Calculated properties

With revPBE, we obtain for the (11-20) surface of Hf2N2S [P63/mmc] (3.6 Å film) (remark: doubtful: it includes the strain energy of another functional's geometry) a surface energy of 1.2 J/m2.
Calculations on the (100) surface of IrPdSi2 [Pmn21] (5.3 Å film) with r²SCAN (remark: doubtful: it includes the strain energy of another functional's geometry) yield a surface energy of 1.9 J/m2.
With PBEsol+D3(BJ), we obtain for the (100) surface plane of Zn5S3SeTe [Imm2] (8.0 Å thin film) (remark: doubtful: it includes the strain energy of another functional's geometry) a surface energy of 0.7 J/m2.
With GGA-PBEsol, we obtain for the (001) surface of rock-salt CaS [Fm-3m] (14.1 Å film) a surface energy of 0.5 J/m2.
With GGA-PBEsol, we obtain for the (010) surface of HfTi [Cm] (7.6 Å film) a surface energy of 2.0 J/m2.
With GGA-PBEsol, we obtain for the (11-20) surface plane of MgFeO2 [R-3m] (5.9 Å thin film) a surface energy of 1.7 J/m2.
Calculations on the (001) surface plane of alpha-cristobalite SiO2 [P4_12_12] (8.9 Å thin film) with MACE-MPA-0 (machine-learned potential) yield a surface energy of 1.9 J/m2. Measurements on SiO2 (phase not stated) find a mean surface energy of 0.307 J/m² (silica).
Calculations on the (010) surface plane of double perovskite LiLa2RuO6 (5.8 Å thin film) with PET-OMat-S (machine-learned potential) (remark: not the ground state) yield a surface energy of 1.1 J/m2.
Calculations on the (100) surface plane of orthorhombic MgGeN2 (5.5 Å thin film) with PBE+D3 (remark: doubtful: it includes the strain energy of another functional's geometry) yield a surface energy of 1.9 J/m2.
With GGA-PBEsol, we obtain for the (010) surface of CsRbCu2O4 [Amm2] (5.1 Å film) a surface energy of 0.2 J/m2.
Calculations on the (11-20) surface plane of α-MnTe (8.4 Å thin film) with GGA-PBE (remark: not the ground state) yield a surface energy of 0.4 J/m2.
With PBE+D3(BJ), we obtain for the (100) surface of CaZn2Ge2 [P4/nmm] (8.5 Å film) (remark: doubtful: it includes the strain energy of another functional's geometry) a surface energy of 1.1 J/m2.
Calculations on the (100) surface plane of tetragonal WO3 [P4/ncc] (7.9 Å thin film) with GGA-PBEsol yield a surface energy of 1.0 J/m2.
With PBEsol+D3, we obtain for the (0001) surface plane of MgSiO3 ilmenite (13.7 Å thin film) (remark: doubtful: it includes the strain energy of another functional's geometry) a surface energy of 1.7 J/m2.
Calculations on the (11-20) surface plane of NiAl3 [R-3m] (7.2 Å thin film) with MACE-MPA-0 (machine-learned potential) yield a surface energy of 1.2 J/m2.
With r²SCAN, we obtain for the (11-20) surface of EuZn2PAs [P3m1] (4.1 Å film) (remark: doubtful: it includes the strain energy of another functional's geometry) a surface energy of 0.7 J/m2.
With revPBE, we obtain for the (10-10) surface of HfTi2C3 [P-3m1] (5.5 Å film) (remark: doubtful: it includes the strain energy of another functional's geometry) a surface energy of 3.9 J/m2.
Calculations on the (0001) surface plane of AuAg3 [P6_3/mmc] (9.6 Å thin film) with PW91 (remark: doubtful: it includes the strain energy of another functional's geometry) yield a surface energy of 0.9 J/m2.
With WC, we obtain for the (001) surface of Al [Fm-3m] (6.0 Å film) (remark: doubtful: it includes the strain energy of another functional's geometry) a surface energy of 1.1 J/m2. In the lab, Al (Fm-3m) shows a mean surface energy of 1.08 J/m² (solid at melting point).
With GGA-PBEsol, we obtain for the (11-20) surface of C2Si [P3m1] (7.3 Å film) a surface energy of 2.3 J/m2.
Calculations on the (11-20) surface plane of Ga2Al3Sb5 [R3m] (6.6 Å thin film) with SevenNet-0 (machine-learned potential) yield a surface energy of 0.4 J/m2.
With PBE+D3(BJ), we obtain for the (110) surface of MgAgSb [F-43m] (9.2 Å film) (remark: doubtful: it includes the strain energy of another functional's geometry) a surface energy of 1.0 J/m2.
With GGA-PBEsol, we obtain for the (001) surface of Hf2ZrC3 [Immm] (19.6 Å film) a surface energy of 3.9 J/m2.
Calculations on the (11-20) surface plane of Hf3ZrCN3 [R3m] (8.1 Å thin film) with r²SCAN (remark: doubtful: it includes the strain energy of another functional's geometry) yield a surface energy of 3.1 J/m2.